{"formula": "Ga7Sb4As3", "sg": "R3m", "xc": "PET-OMAD-S (machine-learned potential)", "elastic constant C44 [GPa]": 27.67, "Poisson's ratio (Hill average)": 0.257, "Vickers hardness (empirical estimate) [GPa]": 4.617, "longitudinal speed of sound in a polycrystal [km/s]": 4.135, "transverse speed of sound in a polycrystal [km/s]": 2.363, "elastic Debye temperature [K]": 263.9}